{"compound": "(101) face of alpha-cristobalite SiO2 carrying 4.9 hydroxyls per square nanometre as single silanols", "system": "C atom (in C5H5MgO3; bonded to H, O and 2 C; one of 2 alike) of the adsorbed product of the step O-Mg(C5H5)* + O3 → O-Mg(C5H5O3)* (earlier: MgCp2 binds at O-H and loses Cp as CpH), coverage 0.61 × 10¹⁴ cm⁻²", "method": "r2SCAN on r2SCAN+rVV10 geometries", "remark": "the product may have lower forms", "initial-state Bader charge of C (no core hole) [e]": 0.40, "Bader charge of C with the core hole (hole charge included) [e]": -0.60, "change in adsorbate Bader electron population from the ground state to the core-hole state (overestimates electron transfer)": 0.07, "full span of initial-state C 1s XPS shifts within the set of like atoms (highest − lowest) [eV]": 0.07}